Crystal & Symmetry & System & Theory & Remark & Result \\
\hline
germanium (Ge) & Fd-3m & Ge-site Ag impurity at the 90-degree Shockley partial dislocation, Burgers vector 1/6⟨112⟩, line along ⟨110⟩, glide plane (111), core structure: glide set, with the double-period reconstruction, one defect per 16.1 Å of line & DFT (r2SCAN) & - & nearest-neighbour distance of Ag in the bulk, charge state -1 2.46 Å; Löwdin partial charge of Ag in the bulk for the -1 charge state 0.73 e \\
Ag interstitial defect in hydrogenated a-C with 36 at.% H & - & charge state q = -1, lowest-energy site per supercell, averaged over supercells & DFT (r2SCAN) & this method missed its lab check; the glass is a bond-switching model & NN distance around Ag 1.65 Å \\
Ta & Im-3m & Ag on Ta's site at the 1/2⟨111⟩ edge dislocation, Burgers vector 1/2⟨111⟩, line along ⟨112⟩, glide plane (110), one defect per 8.0 Å of line & DFT (PBEsol) & - & nearest-neighbor distance of Ag at the dislocation core 2.62 Å; Loewdin partial charge of the silver atom at the dislocation core 0.68 e; lowest-energy site to core center distance 0.8 Å; Voronoi excess volume of its most favourable core site before segregation -2.7 % \\